formula & case & method & WF [eV] \\
\hline
MoTe2 & sheet & r2SCAN & 4.7 \\